We ran r2SCAN+rVV10 on ordered Ga$_{0.875}$Al$_{0.125}$Sb$_{0.5}$As$_{0.5}$ in Pm, monoclinic and found that its ΔE$_{f}$ is -0.3 eV atom⁻¹.
We ran HSE on Mg2SbN3 in P42/mnm and found that its ΔE$_{f}$ is -0.4 eV atom⁻¹.
When IrBO$_{3}$ in P6$_{3}$/m, hexagonal is calculated with HSE, the ΔE$_{f}$ is -1.4 eV atom⁻¹.
When Gd$_{3}$Ti$_{4}$SbO$_{14}$ in P2$_{1}$, monoclinic is calculated with r2SCAN+U, the ΔE$_{f}$ is -3.3 eV atom⁻¹.